Formula & Case & Theory & Remark & Result \\
\hline
(101) surface of α-cristobalite SiO$_{2}$ with a single-silanol density of 4.9 nm⁻² & C atom (in C6H17HfN2O2; bonded to 2 H, N and C; one of 2 alike) of the adsorbed product of the step O-Hf(NEtMe)3* + H2O2 → O-Hf(NEtMe)2(OOH)* + HNEtMe (earlier: Hf(NEtMe)4 binds at O-H and loses NEtMe as HNEtMe), coverage = 0.61/nm2 & r²SCAN+rVV10 & the product may have lower forms & length of the shortest carbon–hydrogen bond 1.09 Å; longest C–H bond length 1.10 Å; C–N bond length 1.48 Å; bonded C–C distance 1.52 Å; height z (z = 0 at the top heavy atom of the adsorbate-free surface) 3.0 Å \\
bare RuAl(110) surface & C atom (in C4H10AlO; bonded to 3 H and C; one of 2 alike) of reacted AlMe2(OiPr) (split into C4H10AlO (on Al and Ru) and CH3 (on Ru)), coverage = 1.00/nm2 & r²SCAN+rVV10 & other products may be lower & length of the shortest carbon–hydrogen bond 1.09 Å; longest C–H bond length 1.12 Å; bonded C–C distance 1.52 Å; height z (z = 0 at the top heavy atom of the adsorbate-free surface) 3.0 Å \\
bare Mo(110) & C atom (bonded to 3 H and Pt, and to 2 Mo of the surface) of intact adsorbed Pt(MeCp)Me3, coverage 0.89 per nm² & r²SCAN+rVV10 & partly dissociated, with a bond stretched by over 18% & length of the shortest carbon–hydrogen bond 1.09 Å; longest C–H bond length 1.17 Å; C–Pt bond length 2.12 Å; d$_{min}$(C_ads–Mo_surf) 2.54 Å; length of the longest bond from carbon to surface molybdenum 2.58 Å; height z (z = 0 at the top heavy atom of the adsorbate-free surface) 2.2 Å \\
uncovered (0001) face of ruthenium & C atom (in C10H24N3W; bonded to 3 H and N; one of 2 alike) of reacted W(NtBu)2(NMe2)2 (split into C10H24N3W (on Ru) and C2H6N (on Ru)), coverage = 0.63/nm2 & r²SCAN+rVV10 & other products may be lower & length of the shortest carbon–hydrogen bond 1.09 Å; longest C–H bond length 1.10 Å; C–N bond length 1.46 Å; height z (z = 0 at the top heavy atom of the adsorbate-free surface) 3.6 Å \\
hydroxylated monoclinic HfO2(-111), with 2.3 terminal OH and 2.3 bridging OH per nm² & C atom (in C6H18N3Zr; bonded to 3 H and N; one of 6 alike) of reacted Zr(NMe2)4 (split into C6H18N3Zr (on Hf and O) and C2H7N (with H from the slab, with no bond to the surface)), coverage 0.76 per nm² & r²SCAN+rVV10 & other products may be lower & length of the shortest carbon–hydrogen bond 1.09 Å; longest C–H bond length 1.10 Å; C–N bond length 1.44 Å; height z (z = 0 at the top heavy atom of the adsorbate-free surface) 4.1 Å \\
clean monoclinic ZrO$_{2}$($\bar{1}$11) slab & C atom (in C2H6N; bonded to 3 H and N; one of 2 alike) of the adsorbed product of the step Hf(NMe2)4 → Hf(NMe2)3* + NMe2*, coverage = 0.75/nm2 & r²SCAN+rVV10 & the product may have lower forms & length of the shortest carbon–hydrogen bond 1.09 Å; longest C–H bond length 1.10 Å; C–N bond length 1.45 Å; height z (z = 0 at the top heavy atom of the adsorbate-free surface) 2.1 Å \\
bare amorphous InGaZnO4 & C atom (bonded to 3 H and N; one of 8 alike) of intact adsorbed Hf(NMe2)4, coverage 0.86 per nm² & r²SCAN+rVV10 & one small patch, and a learned potential made the glass; partly dissociated, with a bond stretched by over 18% & length of the shortest carbon–hydrogen bond 1.09 Å; longest C–H bond length 1.10 Å; C–N bond length 1.45 Å; height z (z = 0 at the top heavy atom of the adsorbate-free surface) 3.1 Å \\
bare α-Al$_{2}$O$_{3}$ (0001) substrate & C atom (bonded to 2 H, N and C; one of 4 alike) of intact adsorbed Zr(NEtMe)4, coverage = 0.73/nm2 & r²SCAN+rVV10 & - & length of the shortest carbon–hydrogen bond 1.09 Å; longest C–H bond length 1.10 Å; C–N bond length 1.49 Å; bonded C–C distance 1.52 Å; height z (z = 0 at the top heavy atom of the adsorbate-free surface) 2.7 Å \\